First-principles data

[r²SCAN+U] NbV2O6 (space group P1): max. atomic moment = 1.45 μB, J_s = 0.00 T, E(lowest non-FM order) − E(FM) = -4 meV per magnetic atom
[r2SCAN] uranium(V) oxide (space group C2/c): max. atomic moment = 0.87 μB, J_s = 0.00 T, E(lowest non-FM order) − E(FM) = -7 meV per magnetic atom
[r2SCAN] thorium nitride (space group P4/nmm) (remark: the magnetic order is undecided): max. atomic moment = 0.07 μB, J_s = 0.14 T, abs((N_↑ − N_↓)/(N_↑ + N_↓)) at E_F = 12 %
[r²SCAN+rVV10] MnCr2O8 (space group P-3) (remark: the magnetic order is undecided): max. atomic moment = 2.39 μB, J_s = 0.25 T, E(lowest non-FM order) − E(FM) = 0.0 meV per magnetic atom
[r2SCAN] SrCr10O15 (space group Cmce): max. atomic moment = 2.65 μB, J_s = 0.00 T, abs((N_↑ − N_↓)/(N_↑ + N_↓)) at E_F = 0.00 %, E(lowest non-FM order) − E(FM) = -85 meV per magnetic atom
[r2SCAN] PuFeSi2 (space group Cmcm): max. atomic moment = 4.83 μB, J_s = 0.00 T, abs((N_↑ − N_↓)/(N_↑ + N_↓)) at E_F = 0.00 %, E(lowest non-FM order) − E(FM) = -41.9 meV per magnetic atom
[r2SCAN] BaMgNi2 (space group Pmma) (remark: the magnetic order is undecided): max. atomic moment = 0.19 μB, J_s = 0.04 T, abs((N_↑ − N_↓)/(N_↑ + N_↓)) at E_F = 17 %, E(lowest non-FM order) − E(FM) = 1 meV per magnetic atom
[r²SCAN+rVV10] Sc9Al3O2 (space group P-3m1): max. atomic moment = 0.24 μB, J_s = 0.17 T, abs((N_↑ − N_↓)/(N_↑ + N_↓)) at E_F = 13 %, E(lowest non-FM order) − E(FM) = 6 meV per magnetic atom
[r2SCAN] Cu24FeSn4W3S32 (space group I-42m): max. atomic moment = 3.22 μB, J_s = 0.02 T, abs((N_↑ − N_↓)/(N_↑ + N_↓)) at E_F = 71 %, E(lowest non-FM order) − E(FM) = 9 meV per magnetic atom
[r²SCAN+rVV10] La3Si2 (space group P4/mbm) (remark: the magnetic order is undecided): max. atomic moment = 0.12 μB, J_s = 0.06 T, abs((N_↑ − N_↓)/(N_↑ + N_↓)) at E_F = 32 %, E(lowest non-FM order) − E(FM) = 4 meV per magnetic atom
[r2SCAN] ReBe16Sn7Ge8As32 (space group P-4): max. atomic moment = 0.53 μB, J_s = 0.00 T, E(lowest non-FM order) − E(FM) = -1 meV per magnetic atom
[r2SCAN] zircon-type TmCrO4 (remark: 4f moments left out): max. atomic moment = 0.81 μB, J_s = 0.15 T, E(lowest non-FM order) − E(FM) = 17 meV per magnetic atom